With HSE06 + Boltzmann transport with a constant mean free path, we obtain for ZrGa (I41/amd) (r2SCAN structure) (remark: the same calculation in r2SCAN missed its lab check; the mean Hall coefficient's sign depends on the scattering that is assumed; so anisotropic that a polycrystal's value can lie far from the mean) an initial slope dρ_H/dB of the ordinary Hall resistivity for B ∥ a at 295 K (negative if electron-like) of 0.144 ×10⁻¹⁰ m³/C, a low-field ordinary Hall coeff. (295 K, B ∥ c, n-type negative) of 0.034 ×10⁻¹⁰ m³/C and an ordinary ⟨R_H⟩ (295 K, B → 0, orientation average) of 0.107 ×10⁻¹⁰ m³/C.
With r2SCAN+rVV10, we obtain for pyridine adsorbed on hydroxylated monoclinic HfO2(-111), with 2.3 terminal OH and 2.3 bridging OH per nm² (non-dissociative adsorption, θ = 0.76 nm⁻²) (remark: not checked against measurements) an E_slab+ads − E_slab − E_ads,free of -1.47 eV.